{"compound": "Pt2Ge3", "space_group": "P63/mmc", "method": "rSCAN", "density of states within about 0.2 eV of the Fermi energy [states/eV per atom]": 0.347}
{"compound": "Mg3Sc2Co2", "space_group": "C2/m", "system": "-2.4% uniaxial strain along [001]", "method": "PBEsol", "density of states within about 0.2 eV of the Fermi energy [states/eV per atom]": 0.693, "elastic strain energy [meV atom⁻¹]": 1.509, "axial stress under uniaxial loading (tensile positive) [GPa]": -1.190}
{"compound": "BaHgZn2", "space_group": "R3m, rhombohedral", "system": "cell parameters taken from BaMgZn2", "method": "r2SCAN", "density of states within about 0.2 eV of the Fermi energy [states/eV per atom]": 0.730, "average electron speed at the Fermi level [10⁵ m/s]": 4.742}
{"compound": "UCo2Ni2Sn", "space_group": "Imm2, orthorhombic", "system": "+3.6% equibiaxial strain in (100), other strain components zero", "method": "r2SCAN", "remark": "doubtful: the average over energy may be far from the value at the Fermi level itself, and can even change the other way", "density of states within about 0.2 eV of the Fermi energy [states/eV per atom]": 0.742}
{"compound": "Cs2KVBr6", "space_group": "Fm-3m, cubic", "method": "TM", "remark": "doubtful: the average over energy may be far from the value at the Fermi level itself, and can even change the other way", "density of states within about 0.2 eV of the Fermi energy [states/eV per atom]": 0.766}
{"compound": "CaAu2Sn7", "space_group": "I4/mmm, tetragonal", "system": "+0.75% uniaxial strain parallel to [001]", "method": "r2SCAN+SOC", "density of states within about 0.2 eV of the Fermi energy [states/eV per atom]": 0.422}
{"compound": "MoCo2Pt", "space_group": "I4/mmm, tetragonal", "method": "TASK", "remark": "doubtful", "density of states within about 0.2 eV of the Fermi energy [states/eV per atom]": 0.907, "average electron speed at the Fermi level [10⁵ m/s]": 3.576, "spin polarization ratio near the Fermi energy [%]": -24.64, "highest spin magnetic moment among all atomic sites [Bohr magnetons]": 1.329}
{"compound": "La2Fe2O3S2", "space_group": "I4/mmm, tetragonal", "system": "+2.4% uniaxial strain parallel to [110]", "method": "r2SCAN", "remark": "doubtful: two programs disagree under PBEsol", "density of states within about 0.2 eV of the Fermi energy [states/eV per atom]": 0.272, "spin polarization ratio near the Fermi energy [%]": -99.87, "axial stress under uniaxial loading (tensile positive) [GPa]": 3.883}
{"compound": "TaMnNi5Rh", "space_group": "Pmmm, orthorhombic", "system": "+0.8% uniaxial strain parallel to [010]", "method": "MS1", "density of states within about 0.2 eV of the Fermi energy [states/eV per atom]": 0.591, "spin polarization ratio near the Fermi energy [%]": -37.36, "highest spin magnetic moment among all atomic sites [Bohr magnetons]": 3.814, "elastic strain energy [meV atom⁻¹]": 0.676, "axial stress under uniaxial loading (tensile positive) [GPa]": 2.001}
{"compound": "AgNiS2", "space_group": "P6_3/mmc, hexagonal", "system": "+2.25% equibiaxial strain in (0001), other strain components zero", "method": "r2SCAN", "density of states within about 0.2 eV of the Fermi energy [states/eV per atom]": 0.710, "elastic strain energy [meV atom⁻¹]": 8.672, "direction-averaged in-plane stress σ_ip (positive for tension) [GPa]": 3.529}
{"compound": "TaWMo2C4", "space_group": "P3m1, trigonal", "system": "P = 4.5 GPa", "method": "r2SCAN", "density of states within about 0.2 eV of the Fermi energy [states/eV per atom]": 0.321}
{"compound": "HfRh4Cu2Si", "space_group": "P4/mmm, tetragonal", "method": "HSEsol+SOC", "density of states within about 0.2 eV of the Fermi energy [states/eV per atom]": 0.312}
{"compound": "Fe3N2", "space_group": "I4/mmm, tetragonal", "method": "r2SCAN", "density of states within about 0.2 eV of the Fermi energy [states/eV per atom]": 0.660, "spin polarization ratio near the Fermi energy [%]": -42.18, "highest spin magnetic moment among all atomic sites [Bohr magnetons]": 2.488}
{"compound": "PtPdSi", "space_group": "P4/nmm, tetragonal", "method": "PBEsol", "density of states within about 0.2 eV of the Fermi energy [states/eV per atom]": 0.189, "relative energy E_rel (reference: Pnma structure) [meV atom⁻¹]": 92.71}
{"compound": "Hf4Mo", "space_group": "R-3m, rhombohedral", "method": "r2SCAN", "density of states within about 0.2 eV of the Fermi energy [states/eV per atom]": 0.777}
{"compound": "Pt3Pd4", "space_group": "R3, rhombohedral", "system": "cell parameters taken from Pt3Ni4", "method": "r2SCAN", "density of states within about 0.2 eV of the Fermi energy [states/eV per atom]": 1.462, "Hill shear modulus [GPa]": 109.7, "modulus of elasticity (Hill average) [GPa]": 306.1, "second-order elastic constant C11 [GPa]": 684.6, "second-order elastic constant C12 [GPa]": 412.8, "second-order elastic constant C13 [GPa]": 371.9}